Computed values

r2SCAN+rVV10 predicts that HfPoS in P3m1, no. 156 has a PDOS(E_F) of hafnium 5d orbitals per eV per atom of Hf of 0.53, a PDOS(E_F) of polonium 6p orbitals per eV per atom of Po of 0.11 and a PDOS(E_F) of sulfur 3p orbitals per eV per atom of S of 0.12.